Calculated properties

Compound & Space group & Case & Theory & Remark & Formation enthalpy [eV] \\
\hline
TiIr$_{4}$Zn$_{2}$Ga & P4/mmm, tetragonal & neutral vacancy on the Ti sublattice, 32-atom simulation cell, with respect to the elemental phases & r²SCAN & - & 5.35 \\
Mo3Co2N & P4132 & neutral N vacancy, 24-atom cell, from the pure elements & PET-OMat-S (machine-learned potential) & - & 1.74 \\
YAgCuIn & F$\bar{4}$3m, cubic & neutral Cu on the Ag site, 32-atom simulation cell, with respect to the elemental phases & OFR2 & doubtful: it includes the strain energy of another functional's geometry & 0.11 \\
Ga$_{2}$Al$_{2}$NP$_{3}$ & P1, triclinic & neutral vacancy on the Al sublattice (next to 2 N), 32-atom simulation cell, with respect to the elemental phases & GGA-PBEsol & - & 3.98 \\
PtCuPS$_{2}$ & Cmc2$_{1}$, orthorhombic & neutral P on the S site (next to 2 Cu and 2 Pt), 30-atom simulation cell, with respect to the elemental phases & GAM & doubtful: it includes the strain energy of another functional's geometry & 0.92 \\
Co$_{2}$PtNi$_{2}$Al$_{5}$ & P4mm, tetragonal & neutral vacancy on the Al sublattice (next to 5 Al, 4 Co and 4 Pt), 40-atom simulation cell, with respect to the elemental phases & r2SCAN+rVV10 & doubtful: it includes the strain energy of another functional's geometry & 2.23 \\
Pt2S3 & R-3m & neutral S vacancy (site 2 of 3), 30-atom cell, S-rich & rev-vdW-DF2 & doubtful: it includes the strain energy of another functional's geometry & 2.19 \\
TiNiGe & P4/nmm & neutral Ti-on-Ni antisite, 24-atom cell, from the pure elements & DFT-LDA & - & 0.82 \\